Task: estimate the transition-state theory on r²SCAN+rVV10 result for the reaction O-H* + BMe3 → O-BMe2* + CH4 (first ligand exchange) on α-cristobalite SiO$_2$(101) slab with 4.9 single Si–OH groups per square nanometer of surface (1.63 nm² cell) (remark: this method missed its lab check on barriers).
Answer: base-10 logarithm of the forward reaction rate (s⁻¹ per vacant site) for the gaseous reactant at 1 Torr and 100 °C -7.0, base-10 logarithm of the forward reaction rate (s⁻¹ per vacant site) for the gaseous reactant at 1 Torr and 200 °C -5.5, base-10 logarithm of the forward reaction rate (s⁻¹ per vacant site) for the gaseous reactant at 1 Torr and 300 °C -4.5, base-10 logarithm of the forward reaction rate (s⁻¹ per vacant site) for the gaseous reactant at 1 Torr and 400 °C -3.8, log10 of the rate constant (s⁻¹) for reaction from the adsorbed state at 100 °C -0.4 and log10 of the rate constant (s⁻¹) for reaction from the adsorbed state at 200 °C 2.0

Task: estimate the r²SCAN result for LaMg$_2$Cu$_9$ (P6$_3$/mmc, no. 194) (r2SCAN structure).
Answer: ρ₀λ product along a (constant mean free path approximation) 21.9 ×10⁻¹⁶ Ω m², resistivity–mean free path product for transport along c, constant-λ approximation 11.3 ×10⁻¹⁶ Ω m² and ρ×λ figure of merit (constant mean free path, from the isotropic average of the conductivity tensor) 16.7 ×10⁻¹⁶ Ω m²